Q: What does HSE06 hybrid DFT give for $\mathrm{C_{N}}$ in sinoite (N$_2$OSi$_2$) (remark: the carriers may be the host's own; a charge may not be stable; the host's gap may be too narrow; not checked against measurements)?
A: The donor level (+1/0) above E$_v$ is 0.15 eV and the donor level (+1/0) below E$_c$ is 6.45 eV.

Task: estimate the HISS result for $\mathrm{Pt_{Ga}}$ in monoclinic Ga$_2$O$_3$ (gallium site having 6 oxygen neighbours, mean distance 2.00 Å, excess of spin-up over spin-down worth 0 μB at charge +1 and 1 μB at charge 0) (remark: this method missed its lab check).
Answer: donor level (+1/0) above E$_v$ 4.06 eV and donor level (+1/0) below E$_c$ 1.33 eV

Q: What does HSE06 hybrid DFT give for $\mathrm{Au_{i}}$ in alpha-quartz O$_2$Si (P3$_2$21, #154) (spin magnetic moments of 0 and 1 μB in charge states +1 and 0, respectively) (remark: one charge is never the lowest (negative U))?
A: The donor level (+1/0) above E$_v$ is 5.16 eV and the donor level (+1/0) below E$_c$ is 2.66 eV.

Q: What does r2SCAN with HSE06 band edges give for $\mathrm{Ru_{B}}$ in cubic BP (remark: less sure for a partly filled d or f shell)?
A: The donor level (+1/0) above E$_v$ is 1.27 eV, the donor level (+1/0) below E$_c$ is 0.69 eV, the acceptor level (0/−1) above E$_v$ is 1.76 eV and the acceptor level (0/−1) below E$_c$ is 0.20 eV.

Task: estimate the rev-vdW-DF2 result for titanium substituting for tungsten next to one hydrogen adatom in free-standing monolayer 2H-WSe$_2$ (remark: depends on the cell's size; the same atoms are lower as another defect; such values missed their lab check).
Answer: donor level (+1/0) above E$_v$ -0.22 eV, donor level (+1/0) below E$_c$ 1.81 eV and absolute (+1/0) transition level (vacuum level = 0) -5.53 eV

Task: estimate the G₀W₀@r2SCAN + r2SCAN relaxation energies result for $\mathrm{Y_{Al}}$ in monoclinic Al$_7$BN$_8$ (Cm, #8) (atomically ordered alloy, substitution at the 4b Wyckoff site, 4 neighbouring N atoms, average site–N distance 1.90 Å) (remark: less sure for a partly filled d or f shell; the host's gap may be too narrow; not converged with the cell's size; not checked against measurements).
Answer: triple donor level (+3/+2) above E$_v$ 0.50 eV

Q: What does rev-vdW-DF2 give for a vacancy of Cl in free-standing monolayer BiOCl (remark: such values missed their lab check)?
A: The double acceptor level (−1/−2) above E$_v$ is 3.47 eV, the double acceptor level (−1/−2) below E$_c$ is -0.71 eV, the absolute (-1/-2) transition level (vacuum level = 0) is -4.19 eV, the transition level (+1/−1) above E$_v$ is 2.76 eV, the transition level (+1/−1) below E$_c$ is -0.01 eV and the absolute (+1/-1) transition level (vacuum level = 0) is -4.90 eV.

Task: estimate the HSE06 hybrid DFT result for $\mathrm{F_{i}}$ in GaN (spin magnetic moments of 0 and 1 μB in charge states +1 and 0, respectively) (remark: one charge is never the lowest (negative U)).
Answer: donor level (+1/0) above E$_v$ 0.78 eV and donor level (+1/0) below E$_c$ 2.43 eV

Q: What does HSE06 hybrid DFT give for $\mathrm{Ni_{Ga}}$ in AsGa (remark: spin-orbit coupling matters here, and is left out; may be too deep; less sure for a partly filled d or f shell; this method missed its lab check)?
A: The acceptor level (0/−1) above E$_v$ is 0.36 eV and the acceptor level (0/−1) below E$_c$ is 1.00 eV.
Measurements on AsGa (F-43m) find a defect level above the valence band of 0.45 eV (for Ni, acceptor, substitutional on Ga site, optical absorption) and a defect level above the valence band of 0.21 eV (for Ni, deep acceptor).

Q: What does DD-r2SCAN give for $\mathrm{Cd_{C}}$ in cubic C (Fd$\bar{3}$m, #227) (most favourable atomic arrangement for each defect charge)?
A: The acceptor level (0/−1) above E$_v$ is 2.72 eV, the pressure derivative of the (0/-1) level position above the valence-band maximum is 3 meV/GPa and the ∂(E$_{CBM}$ − ε(0/-1))/∂P is 3 meV/GPa.

Task: estimate the PBEsol on r2SCAN geometries result for an extra Ga atom in amorphous SiOₓ with x = 1.5 (mean over cells' lowest sites) (remark: not checked against measurements; the glass is a bond-switching model; charge or spin leaves the guest in some cells; a charge between them is left out, as it didn't stay on the guest; inside a band).
Answer: transition level (+3/+1) above E$_v$ -1.09 eV

Q: What does HSE06 hybrid DFT give for $\mathrm{Nb_{In}}$ in AsIn (remark: spin-orbit coupling matters here, and is left out; less sure for a partly filled d or f shell; a charge may not be stable; this method missed its lab check)?
A: The double donor level (+2/+1) above E$_v$ is 0.03 eV and the double donor level (+2/+1) below E$_c$ is 0.40 eV.